First-principles data

PBE+rVV10L run on BiTeI, sheet, +2% biaxial strain in its plane finished: lowest ω_opt(Γ) (< 0 if imaginary) = 60.66 cm-1
SevenNet-l3i5 (machine-learned potential) run on Nb2Se5 (space group I4/mmm) finished: lowest ω_opt(Γ) (< 0 if imaginary) = -61.06 cm-1
PBE+D3(BJ) run on CaMgCl₄ (space group #12), +2% uniaxial strain along [010] finished: lowest ω_opt(Γ) (< 0 if imaginary) = 80.36 cm-1
PBEsol run on epsilon-FeSi (space group P213), +1.6% biaxial strain in the (001) plane finished: lowest ω_opt(Γ) (< 0 if imaginary) = 202.8 cm-1
PBE run on Tl3AsSe3 (space group R3m), +2% biaxial strain in the (10-10) plane finished: lowest ω_opt(Γ) (< 0 if imaginary) = 18.11 cm-1
CHGNet 0.3.0 (machine-learned potential) run on Ca₂Cu₃O₅ (space group #71) finished: lowest ω_opt(Γ) (< 0 if imaginary) = -166.3 cm-1
r²SCAN run on Pt3NiAl4 (space group R3), +1% biaxial strain in the (0001) plane finished: lowest ω_opt(Γ) (< 0 if imaginary) = 93.01 cm-1
SevenNet-0 (machine-learned potential) run on YSc₂In₂N₅ (space group #8) finished: lowest ω_opt(Γ) (< 0 if imaginary) = 115.6 cm-1